We ran r2SCAN+rVV10 with HSE06 band edges on the ZrN(100)–ML ZrS2 interface (remark: this method failed a lab check: a barrier's change between two contacts, against spectra) and found that its electron barrier is 0.301 eV and its hole barrier is 1.685 eV. When a film of Ir(111) on C(110) (diamond type) is calculated with r2SCAN+rVV10 with HSE06 band edges, the electron barrier is 4.08 eV. When Ca2Ga2O5/4H-SiC is calculated with r2SCAN with hybrid band edges (remark: a learned potential made the glass; this method failed a lab check: barrier for electrons), the electron barrier is -0.782 eV. We ran r2SCAN with HSE06 band edges on ZrCo2 on 4H-SiC(0001) (remark: this method failed its lab check) and found that its electron barrier is 1.21 eV and its hole barrier is 1.92 eV. We ran r2SCAN+rVV10 with HSE06 band edges on Fm-3m TaN(100) on Pnma Ca2Si(100) (remark: this method failed a lab check: a barrier's change between two metals on one substrate) and found that its electron barrier is 0.48 eV and its hole barrier is 0.20 eV. When the cubic ZrRh3(111)/orthorhombic Si2N2O(100) interface is calculated with r2SCAN+rVV10 with HSE06 band edges (remark: this method failed a lab check: a barrier's change between two metals on one substrate), the electron barrier is 4.25 eV and the hole barrier is 2.40 eV. We ran r2SCAN with hybrid band edges on Si0.8Be0.2O1.8/Si (remark: a learned potential made the glass; this method failed its lab check) and found that its electron barrier is 3.11 eV and its hole barrier is 5.065 eV. When Si(100) covered by Pd2Ge is calculated with r2SCAN with HSE06 band edges, the electron barrier is 0.55 eV and the hole barrier is 0.57 eV. When the orthorhombic Nb2C(100)/chalcopyrite AgAlTe2(101) interface is calculated with r2SCAN+rVV10 with HSE06 band edges (remark: this method failed a lab check: a barrier's change between two metals on one substrate), the electron barrier is 1.11 eV and the hole barrier is 0.85 eV. When GaN(000-1) covered by Tl is calculated with r2SCAN with HSE06 band edges (remark: this method failed its lab check), the electron barrier is 2.20 eV and the hole barrier is 0.95 eV. We ran r2SCAN with hybrid band edges on Si0.8Ga0.2O1.38N0.35/Ga2AsSb (remark: a learned potential made the glass; this method failed its lab check) and found that its electron barrier is 2.849 eV and its hole barrier is 3.535 eV. We ran r2SCAN+rVV10 with HSE06 band edges on the fcc Cu(111)/cubic antiperovskite Ca3PN(110) interface (remark: this method failed a lab check: a barrier's change between two metals on one substrate) and found that its electron barrier is 1.64 eV and its hole barrier is -0.02 eV. We ran r2SCAN with HSE06 band edges on WSi2 on F-terminated diamond(001) (remark: this method failed its lab check) and found that its electron barrier is 1.63 eV and its hole barrier is 3.67 eV. We ran r2SCAN with HSE06 band edges on ZnO(000-1) covered by Pd3Pb (remark: this method failed its lab check) and found that its electron barrier is 0.75 eV and its hole barrier is 1.75 eV. When the hexagonal Hf5Ge3(0001)/fluorite CaF2(111) interface is calculated with r2SCAN+rVV10 with HSE06 band edges (remark: this method failed a lab check: a barrier's change between two metals on one substrate), the electron barrier is 1.72 eV and the hole barrier is 7.77 eV. We ran r2SCAN+rVV10 with HSE06 band edges on the Bi(0001)–ML TiS3 interface (remark: this method failed a lab check: a barrier's change between two contacts, against spectra) and found that its electron barrier is 0.286 eV and its hole barrier is 0.829 eV. When InGaAs2(110) covered by VCoSi is calculated with r2SCAN with HSE06 band edges (remark: this method failed its lab check), the electron barrier is -0.14 eV and the hole barrier is 0.66 eV. We ran r2SCAN+rVV10 with HSE06 band edges on P63/mmc V2GaC(10-10) on F-43m InAs(110) (remark: this method failed a lab check: a barrier's change between two metals on one substrate) and found that its electron barrier is -0.43 eV and its hole barrier is 0.73 eV. When c-BN(001) covered by Yb is calculated with r2SCAN with HSE06 band edges (remark: this method failed its lab check), the electron barrier is 4.45 eV and the hole barrier is 1.34 eV. We ran r2SCAN+rVV10 with HSE06 band edges on the Pt(100)–ML h-BN interface and found that its electron barrier is 3.824 eV and its hole barrier is 1.797 eV. We ran r2SCAN with HSE06 band edges on Ga2AsP(001) covered by ZrAl3 (remark: this method failed its lab check) and found that its electron barrier is 1.15 eV and its hole barrier is 0.65 eV. When Sb substituting for Si at the PdSi(001)/Si(111) interface (incorporated dose: 1.3x10^14 at/cm2) is calculated with r2SCAN (remark: an idealized interface; this method failed its lab check), the electron barrier is 0.46 eV and the hole barrier is 0.32 eV. We ran r2SCAN with HSE06 band edges on β-Ga2O3(100) covered by RhO2 (remark: this method failed its lab check) and found that its electron barrier is 1.90 eV and its hole barrier is 2.28 eV. When GaN(10-10) covered by IrTe2 is calculated with r2SCAN with HSE06 band edges (remark: this method failed its lab check), the electron barrier is 1.50 eV and the hole barrier is 1.65 eV. When GaN(000-1) covered by ZrCr2 is calculated with r2SCAN with HSE06 band edges (remark: this method failed its lab check), the electron barrier is 1.23 eV and the hole barrier is 1.92 eV. When Fm-3m TiC(100) on Pa-3 RuTe2(100) is calculated with r2SCAN+rVV10 with HSE06 band edges (remark: this method failed a lab check: a barrier's change between two metals on one substrate), the electron barrier is -0.38 eV and the hole barrier is 1.08 eV. We ran r2SCAN+rVV10 with HSE06 band edges on the AlB2-type YSi2(10-10)/monoclinic As2Se3(010) interface (remark: this method failed a lab check: a barrier's change between two metals on one substrate) and found that its electron barrier is 0.84 eV and its hole barrier is 1.13 eV. We ran r2SCAN+rVV10 with HSE06 band edges on Fm-3m VN(100) on P42/mnm SnO2(110) (remark: this method failed a lab check: a barrier's change between two metals on one substrate) and found that its electron barrier is -0.62 eV and its hole barrier is 3.47 eV. We ran r2SCAN+rVV10 with HSE06 band edges on the tetragonal Ta3B2(100)/orthorhombic LaAsTe(001) interface (remark: this method failed a lab check: a barrier's change between two metals on one substrate) and found that its electron barrier is -0.14 eV and its hole barrier is 0.59 eV. When amorphous Ta0.9Al0.1O2.4 on Si is calculated with r2SCAN with hybrid band edges (remark: a learned potential made the glass; this method failed its lab check), the electron barrier is 0.734 eV and the hole barrier is 3.897 eV. When Fm-3m Au(111) on I-42d CuAlSe2(103) is calculated with r2SCAN+rVV10 with HSE06 band edges (remark: this method failed a lab check: a barrier's change between two metals on one substrate), the electron barrier is 1.40 eV and the hole barrier is 0.91 eV. When the A15 Nb3Te(100)/orthorhombic InSbS3(001) interface is calculated with r2SCAN+rVV10 with HSE06 band edges (remark: this method failed a lab check: a barrier's change between two metals on one substrate), the electron barrier is 0.26 eV and the hole barrier is 1.89 eV.